[Ag(S<sub>2</sub>O<sub>3</sub>)<sub>2</sub>]³⁻(aq), linear, singlet, ligand bound by 2 S; ligand, in any protonation state: thiosulfate
functional: ωB97M-V/SMD//B3LYP-D4 with 12 explicit outer waters
total IAO charge on the outer water molecules: -0.63 e

pristine RuAl (110) facet, Sn atom (in Cl2Sn; bonded to 2 Cl, and to Ru of the surface) of reacted SnCl4 (split into Cl2Sn (on Ru) and 2 × Cl (on Al and Ru)), θ = 1.00 nm⁻²
functional: RPBE ΔSCF on r2SCAN+rVV10 geometries
remark: not checked against measurements; other products may be lower
E<sub>B</sub>(Sn 3d5/2) + Φ(adsorbate-free surface) − E<sub>B</sub>(Sn 3d5/2 of Sn bonded to 4 Cl in gas-phase SnCl<sub>4</sub>): -4.55 eV

monoclinic HfO<sub>2</sub>, P<sub>O</sub> defect, most stable geometry for each charge state
functional: hybrid DFT (HSE06)
remark: not checked against measurements
hydrostatic strain-induced shift in formation energy for charge state q = +1 at ΔV/V = -1.5%, with E<sub>F</sub> at the valence band maximum: 135 meV
hydrostatic strain-induced shift in formation energy for charge state q = +1 at ΔV/V = +1.5%, with E<sub>F</sub> at the valence band maximum: -146 meV
change in defect formation energy at -2% biaxial strain in the (001) plane for charge state +1, with the Fermi level at the VBM: 500 meV
change in defect formation energy at +2% biaxial strain in the (001) plane for charge state +1, with the Fermi level at the VBM: -519 meV
ΔE<sub>f</sub> (q = +1, E<sub>F</sub> = E<sub>VBM</sub>) at -1% strain under uniaxial stress along [100]: 42 meV
ΔE<sub>f</sub> (q = +1, E<sub>F</sub> = E<sub>VBM</sub>) at +1% strain under uniaxial stress along [100]: -47 meV

CH* on Rh(211), surface cell area 1.07 nm²
functional: r2SCAN+rVV10//rev-vdW-DF2
remark: the slab's lower magnetic state isn't used
ΔE<sub>f</sub> per adsorbate at 13.1 nm^-2 vs. CH<sub>4</sub>(g) and H<sub>2</sub>(g), mean: 1.23 eV
ΔE<sub>f</sub> per adsorbate at 15.0 nm^-2 vs. CH<sub>4</sub>(g) and H<sub>2</sub>(g), mean: 1.45 eV
ΔE<sub>f</sub> per adsorbate at 15.9 nm^-2 vs. CH<sub>4</sub>(g) and H<sub>2</sub>(g), mean: 1.55 eV
ΔE<sub>f</sub> per adsorbate at 16.9 nm^-2 vs. CH<sub>4</sub>(g) and H<sub>2</sub>(g), mean: 1.66 eV

amorphous mixed oxide of indium, gallium and zinc in the atomic proportions 3:1:1, In atom (neighbours O at 2.08, 2.08, 2.11, 2.28, 2.37 and 2.60 Å; nearest metal Zn at 3.09 Å; 4.84 Å from the defect) at an O vacancy (charge +1; the missing O was bonded to 2 In and 1 Ga; nearest metals Ga at 1.8 Å, In at 2.0 Å, In at 2.9 Å, In at 3.3 Å and Zn at 3.3 Å)
functional: HSE06 on r2SCAN geometries
remark: a learned potential made the glass; this form is never the stable one in HSE06
s-channel spin population in the atom's projector augmented-wave sphere: 0.004 electrons
p-electron spin moment of the atom within its PAW sphere: 0.001 electrons
on-site d spin population (PAW sphere): 0.000 electrons

reduced-density amorphous InGaZnO<sub>4</sub> (ρ = 5.53 g cm⁻³), Ga atom (neighbours O at 1.84, 1.86 and 1.91 Å; nearest metal Zn at 2.70 Å; 1.58 Å from the defect) with the most spin in its sphere at an O vacancy (charge +1; the missing O was bonded to 2 Ga and 3 Zn; nearest metals Ga at 1.6 Å, Zn at 2.3 Å, Zn at 2.4 Å, Ga at 2.4 Å and Zn at 2.4 Å)
functional: LAK on r2SCAN geometries
remark: not checked against measurements; a learned potential made the glass; the isotropic part lacks core polarization; this form is never the stable one in HSE06
isotropic hyperfine parameter for ⁶⁹Ga: 1713 MHz
smallest-magnitude principal component of the ⁶⁹Ga HFC tensor: 1646 MHz
principal value of A(⁶⁹Ga) with the second-largest magnitude: 1652 MHz
⁶⁹Ga hyperfine coupling A<sub>zz</sub> (largest-magnitude principal value): 1842 MHz

GeSi<sub>3</sub> (P-4m2), Cd<sub>Ge</sub> defect, ordered alloy, under the most favorable growth conditions for the defect, Δμ_Cd = 0 eV and Δμ_Ge = 0 eV relative to the elemental phases
functional: r2SCAN with HSE06 band edges
remark: not checked against measurements
ΔE<sub>f</sub>(q = -1) with the Fermi energy at the VBM: 2.99 eV
ΔE<sub>f</sub>(q = -2) with the Fermi energy at the VBM: 3.79 eV
defect formation enthalpy with the Fermi energy at midgap: 2.53 eV

Ta_W + H adatom pair in a suspended 2H-WS<sub>2</sub> monolayer
functional: r2SCAN+rVV10
favoured charge state q for E<sub>F</sub> in the middle of the gap: 0.00 e

TiN(100) (clean surface), trichloro(cyclopentadienyl)hafnium adsorbed, 1.16 nm² supercell
functional: optB88-vdW//r2SCAN+rVV10
remark: not checked against measurements
adsorption energy for molecular (undissociated) adsorption, negative if favourable: -2.43 eV

dissociation of adsorbed Ta(CH<sub>3</sub>O)(NH<sub>3</sub>) to adsorbed Ta(CH<sub>3</sub>O) and NH<sub>3</sub> on N-terminated ε-TaN(10-11)
functional: rev-vdW-DF2
remark: this method missed its lab check
activation barrier relative to the adsorbed reactant: 0.63 eV

surface reaction NH<sub>3</sub>* + F* ⟶ NH<sub>2</sub>* + HF* on the Al/Co-terminated CoAl(110) slab
functional: harmonic transition-state theory on rev-vdW-DF2
remark: this method missed its lab check on barriers; a lower minimum lies just before the saddle
base-10 logarithm of the per-site forward rate constant in s⁻¹ at 200 °C and unit coverages: 1.6
base-10 logarithm of the per-site forward rate constant in s⁻¹ at 300 °C and unit coverages: 3.4
base-10 logarithm of the per-site forward rate constant in s⁻¹ at 400 °C and unit coverages: 4.7

gas-phase reaction Mo(CO)5 + Si(OH)(NH2)3 → MoH(OSi(NH2)3)(CO)5, second reactant: a molecular model of a silanol on nitride; surface modeled: silicon nitride
functional: transition-state theory with Eckart tunneling on r2SCAN-D4//ωB97X-D3(BJ)
remark: not checked against measurements; the pair has a much lower bound form, so the molecule may stay on the site instead
log10 k at 100 °C (high-pressure limit, k in cm³ molecule⁻¹ s⁻¹): -25.2
log10 k at 200 °C (high-pressure limit, k in cm³ molecule⁻¹ s⁻¹): -23.2
log10 k at 300 °C (high-pressure limit, k in cm³ molecule⁻¹ s⁻¹): -21.8
log10 k at 400 °C (high-pressure limit, k in cm³ molecule⁻¹ s⁻¹): -20.8